- BaLaFeRuO6 (P-421m): hybrid DFT (HSE06) net magnetization 0.70 μB/atom
- Ni3Co6Mg2Ca (R-3m): DFT-PBE net magnetization 0.83 μB/atom